## ordered Hf0.75Ti0.25O2 in I-42m, #121
HSE06 results
calculated direct band gap: 5.33 eV

## Cu4NiGe (001) surface in P21/m, #11
r2SCAN results
remark: on (001), next to Cu and Ni
r2SCAN dissociative adsorption energy of H2 (adjacent fragments): -0.76 eV